* Ti3VC3N (space group Amm2): r2SCAN+D3(BJ)-ATM+SOC density of states within about 0.2 eV of the Fermi level 0.359 states/eV per atom
* CaPtGe (calcium platinum germanide) (space group Imm2): HSE06 density of states within about 0.2 eV of the Fermi level 0.303 states/eV per atom